First-principles data

rhodium boride (RhB) (space group P6_3/mmc), (10-12) slab by the study of adsorption in the RPA (on RPBE's orbitals and structures) -> RPA site-preference energy of CO (top minus best other site) -0.35 eV
hcp Tc (0001) (space group P6_3/mmc) by the study of adsorption in the RPA (on RPBE's orbitals and structures) -> RPA site-preference energy of CO (top minus best other site) -0.09 eV
Ti2V2C3 (space group R-3m), (0001) surface, sites: 2 by the study of adsorption in the RPA (on RPBE's orbitals and structures) -> RPA site-preference energy of CO (top minus best other site) 0.42 eV
Ru2Be2Ga (space group I4/mmm), (001) surface, sites: 2 by the study of adsorption in the RPA (on RPBE's orbitals and structures) -> RPA site-preference energy of CO (top minus best other site) -0.38 eV
Cu3In2 intermetallic (space group P-3m1), (11-20) slab by the study of adsorption in the RPA (on RPBE's orbitals and structures) -> RPA site-preference energy of CO (top minus best other site) -0.04 eV
B2 ScRu (110) by the study of adsorption in the RPA (on RPBE's orbitals and structures) -> RPA site-preference energy of CO (top minus best other site) 0.07 eV
Ta2AlC MAX phase (space group P63/mmc), (0001) surface by the study of adsorption in the RPA (on RPBE's orbitals and structures) -> RPA site-preference energy of CO (top minus best other site) 0.67 eV
vanadium platinum carbide (V2PtC) (space group P6_3/mmc), (0001) slab, sites: 2 by the study of adsorption in the RPA (on RPBE's orbitals and structures) -> RPA site-preference energy of CO (top minus best other site) 0.32 eV
ScRu4Sn3 (space group I4/mmm), (001) surface by the study of adsorption in the RPA (on RPBE's orbitals and structures) -> RPA site-preference energy of CO (top minus best other site) -0.24 eV
W8Mo (space group I4/mmm), (110) surface, sites: 2 by the study of adsorption in the RPA (on RPBE's orbitals and structures) -> RPA site-preference energy of CO (top minus best other site) 0.09 eV